DFT results

r2SCAN+rVV10 predicts that Ca3Ru in Cmcm has a formation enthalpy of 0.15 eV atom⁻¹.
r²SCAN gives Sr3Ni2Ge3 in Cmcm a formation enthalpy of -0.48 eV atom⁻¹.
r²SCAN gives Y2Pd12As7 in P-3 a formation enthalpy of -0.64 eV atom⁻¹.
r²SCAN gives Sr6CaY2Cu6Ga3O21 in Cc a formation enthalpy of -2.29 eV atom⁻¹.
r2SCAN+U gives Ca2NiTaO6 in P2_1/m a formation enthalpy of -2.78 eV atom⁻¹.
r2SCAN+U gives MnVO4·H2O in C2/c a formation enthalpy of -1.85 eV atom⁻¹.
r²SCAN gives MnNi5 in P-62m a formation enthalpy of -0.07 eV atom⁻¹.
r2SCAN+rVV10 gives Ba3TiP3 in Cmce a formation enthalpy of -1.27 eV atom⁻¹.
r²SCAN predicts that La5RuPb3 in P6_3/mcm has a formation enthalpy of -0.67 eV atom⁻¹.
r2SCAN+rVV10 gives CsBS2 in R-3c a formation enthalpy of -1.04 eV atom⁻¹.
r2SCAN+U predicts that Na3LaMn3O3(AsO4)3 in P6_3/m has a formation enthalpy of -2.12 eV atom⁻¹.
r2SCAN+rVV10 predicts that FrLiZnTe2 in I-4m2 has a formation enthalpy of -1.02 eV atom⁻¹.
r²SCAN predicts that LaPdZn in P-62m has a formation enthalpy of -0.71 eV atom⁻¹.
r²SCAN predicts that La6Rh2IrPt in R3 has a formation enthalpy of -0.78 eV atom⁻¹.
r²SCAN gives Hf5Ni2Pt in Ibam a formation enthalpy of -0.52 eV atom⁻¹.
r2SCAN+rVV10 predicts that C13H14F3NO3 in P2_1 has a formation enthalpy of -0.46 eV atom⁻¹.